Simulation summary

| formula | case | theory | lowest principal value of the force dipole tensor at defect charge q = 0 (positive when it dilates the crystal) [eV] | second-largest principal component of the elastic dipole tensor for charge state 0 (positive if the defect expands the lattice) [eV] | elastic dipole tensor, max. principal value (q = 0, > 0 for expansion) [eV] |
|---|---|---|---|---|---|
| diamond-cubic Ge | F–F complex (F_i–F_i), in its lowest form at each charge | r²SCAN | 2.3 | 2.6 | 18.9 |